Compound & Symmetry & System & Theory & Calculated band gap E$_g$ [eV] & lab value \\
\hline
ZrGe & Fm-3m & - & MS2 & 0.00 & ZrGe (Pnma): band gap 0 eV (metallic, no gap) \\
tetragonal ZnMoSb & I4mm & - & HSE06 hybrid DFT & 0.00 & - \\
MgZnK2F6 & Fm-3m & - & DFT (PBEsol) & 5.57 & - \\
orthorhombic ordered SnPbS$_{1.5}$Se$_{0.5}$ & Pmmm & - & r²SCAN+SOC & 0.00 & - \\
PbS2 & R-3m & on the lattice of SnS2 & mTASK & 0.58 & - \\
cubic RhNa$_2$ & Fm$\bar{3}$m & at 2 GPa & r²SCAN+SOC & 0.00 & - \\
rhombohedral Al$_7$As$_2$Sb$_5$ & R3m & - & HSE06 hybrid DFT & 1.11 & - \\
cubic TiNH & F$\bar{4}$3m & - & DFT (PBEsol) & 0.30 & - \\